Computed values

a rearranged form of bare β-Ga2O3(010), after replacing 5.1 O per nm² by 2 Cl each, 1.37 nm² cell by r²SCAN+rVV10 (remark: a rebuilt layer, which a real surface needn't reach; from a provisional projection) -> avg. ICOHP (Ga–O back bonds, intact), before modification, surface Ga binding 1 added Cl -4.98 eV, mean ICOHP of the intact Ga–O back bonds after modification, for surface Ga bonded to 1 added Cl -5.33 eV
restructured clean m-HfO₂(001) after substituting 2 Br for each of 5.7 O atoms per nm², 1.05 nm² supercell by r²SCAN+rVV10 (remark: a rebuilt layer, which a real surface needn't reach; from a provisional projection) -> avg. ICOHP (Hf–O back bonds, intact), before modification, surface Hf binding 2 added Br -4.54 eV, mean ICOHP of the intact Hf–O back bonds after modification, for surface Hf bonded to 2 added Br -5.30 eV
rearranged configuration of a-InGaZnO₄ with surface OH after HF adsorption at 5.2 molecules/nm², 1.16 nm² supercell by r²SCAN+rVV10 (remark: a rebuilt layer, which a real surface needn't reach; from a provisional projection; one patch of a glass that a learned potential made) -> avg. ICOHP (In–O back bonds, intact), before modification, surface In binding 1 added F -3.54 eV, mean ICOHP of the intact In–O back bonds after modification, for surface In bonded to 1 added F -3.62 eV
initially bare wurtzite ZnO(10-10), after adsorbing 6.0 H per nm², 1.34 nm² cell by r²SCAN+rVV10 (remark: from a provisional projection) -> avg. ICOHP (Zn–O back bonds, intact), before modification, surface Zn binding 1 added H -2.41 eV, mean ICOHP of the intact Zn–O back bonds after modification, for surface Zn bonded to 1 added H -1.52 eV
(111) surface of cubic bixbyite In₂O₃, initially clean, after substitution of 2 Br for each of 6.8 O atoms per nm², 1.78 nm² supercell by r²SCAN+rVV10 (remark: a rebuilt layer, which a real surface needn't reach; from a provisional projection) -> avg. ICOHP (In–O back bonds, intact), before modification, surface In binding 1 added Br -3.50 eV, mean ICOHP of the intact In–O back bonds after modification, for surface In bonded to 1 added Br -3.66 eV
initially bare anatase TiO2(101), after replacing 0.9 O per nm² by S, 1.16 nm² supercell by r²SCAN+rVV10 (remark: from a provisional projection) -> avg. ICOHP (Ti–O back bonds, intact), before modification, surface Ti binding 1 added S -4.08 eV, mean ICOHP of the intact Ti–O back bonds after modification, for surface Ti bonded to 1 added S -4.20 eV